Simulation summary

rev-vdW-DF2 gives loss of one H atom from adsorbed NH3 to the surface, forming NH2* and H*, on Al-terminated CuAl2(001) (θ phase) (remark: this method missed its lab check) a reaction barrier measured from the adsorbed reactant of 0.89 eV and an Ea,app (from the gas-phase reactant) of -0.03 eV.
optB88-vdW//rev-vdW-DF2 gives CNH2* → CNH* + H* on Al/Ir-terminated IrAl(110) (remark: the same calculation in rev-vdW-DF2 missed its lab check) a reaction barrier measured from the adsorbed reactant of 1.27 eV.
optB88-vdW//rev-vdW-DF2 gives AlH(CH3)2Cl* → AlH(CH3)2* + Cl* on the Al-terminated Al3Ti(110) surface (remark: the same calculation in rev-vdW-DF2 missed its lab check) a reaction barrier measured from the adsorbed reactant of 0.24 eV.
optB88-vdW//rev-vdW-DF2 predicts that the reaction B2* → 2 B* on Si-terminated C54-TiSi2(111) (remark: the same calculation in rev-vdW-DF2 missed its lab check; the saddle has no imaginary mode on a rigid slab; the surface itself rearranges; the barrier may be too low, as DFT didn't follow the whole path) has a reaction barrier measured from the adsorbed reactant of 1.51 eV.
RPBE//rev-vdW-DF2 gives the reaction Mo((CH3)3CNH)((CH3)3CN)(NH)* → Mo((CH3)3CN)(NH)* + (CH3)3CNH* on Mo/N-terminated β-Mo2N(001) (remark: the program warned about an electronic state) a reaction barrier measured from the adsorbed reactant of 0.75 eV.
rev-vdW-DF2 predicts that the reaction Rh(MeCp)(chd)* → Rh(MeCp)* + chd* on Rh(211) (chd: 1,3-cyclohexadiene) (remark: this method missed its lab check; DFT didn't follow the whole path) has a reaction barrier measured from the adsorbed reactant of 0.10 eV and an Ea,app (from the gas-phase reactant) of -3.06 eV.
RPBE//rev-vdW-DF2 predicts that the reaction Ta((CH3)3CN)(N(CH3)2)2* → Ta((CH3)3CN)(N(CH3)2)* + N(CH3)2* on Al-terminated Al3Ta(110) has a reaction barrier measured from the adsorbed reactant of 0.74 eV.
rev-vdW-DF2 predicts that the reaction SiH2OH* → SiHOH* + H* on W(110) (remark: this method missed its lab check) has a reaction barrier measured from the adsorbed reactant of 0.03 eV.
rev-vdW-DF2 predicts that N2H4(ads) → NH2NH(ads) + H(ads) on Ru(0001) at an O precoverage of 11.8 nm⁻² (A = 1.02 nm²) (remark: this method missed its lab check on clean surfaces' barriers) has a reaction barrier measured from the adsorbed reactant of 1.50 eV, an ETS − E(separately adsorbed products) of 1.42 eV and a difference in gas-referenced transition-state energy between the covered and clean surfaces (covered − clean) of 0.94 eV.
r²SCAN+rVV10//rev-vdW-DF2 predicts that N(CH3)2* → CH3NCH2* + H* on Al/Co-terminated CoAl(110) (remark: the same calculation in rev-vdW-DF2 missed its lab check; the slab's lower magnetic state isn't used) has a reaction barrier measured from the adsorbed reactant of 0.29 eV.
r²SCAN+rVV10//rev-vdW-DF2 predicts that the reaction Ti(N(CH3)2)2(NH)Cl2* → Ti(N(CH3)2)2Cl2* + NH* on N/Ti-terminated TiN(100) (remark: the same calculation in rev-vdW-DF2 missed its lab check) has a reaction barrier measured from the adsorbed reactant of 2.31 eV.
rev-vdW-DF2 gives CH3CH(CH2)CH3 ligand loss from Al(CH3CH(CH2)CH3)I2* to give AlI2* and CH3CH(CH2)CH3* on aluminum-terminated γ-TiAl(110) (remark: this method missed its lab check; only an estimate, as no saddle converged) a reaction barrier measured from the adsorbed reactant of 0.25 eV and an Ea,app (from the gas-phase reactant) of -1.73 eV.
optB88-vdW//rev-vdW-DF2 predicts that SiI3* dissociation to SiI2* + I* on Si-terminated IrSi(011) (cell axes ordered b < a < c) (remark: the same calculation in rev-vdW-DF2 missed its lab check; the saddle has no imaginary mode on a rigid slab; the top lies below the separated reactants or products) has a reaction barrier measured from the adsorbed reactant of -0.01 eV.
r²SCAN+rVV10//rev-vdW-DF2 gives the reaction CH3OH* → CH2OH* + H* on Si-terminated tetragonal WSi2(112) (remark: the same calculation in rev-vdW-DF2 missed its lab check) a reaction barrier measured from the adsorbed reactant of 1.67 eV and an Ea,app (from the gas-phase reactant) of 0.80 eV.
optB88-vdW//rev-vdW-DF2 gives the reaction Ru(dmbd)(CO)3* → Ru(CH3C(CH)C(CH2)CH3)(CO)3* + H* on Ru/Si-terminated CsCl-type RuSi(110) precovered with 1.2 dmbd per nm² (1.7 nm² cell, dmbd: 2,3-dimethylbutadiene) (remark: the same calculation in rev-vdW-DF2 missed its lab check on clean surfaces' barriers) a reaction barrier measured from the adsorbed reactant of 1.25 eV, an Ea,app (from the gas-phase reactant) of 0.28 eV and a difference in gas-referenced transition-state energy between the covered and clean surfaces (covered − clean) of 0.06 eV.
RPBE//rev-vdW-DF2 gives Al(CH3)2Br* dissociation into Al(CH3)Br* and CH3* on the Al/Sc-terminated Al3Sc(111) surface a reaction barrier measured from the adsorbed reactant of 0.56 eV and an Ea,app (from the gas-phase reactant) of -0.04 eV.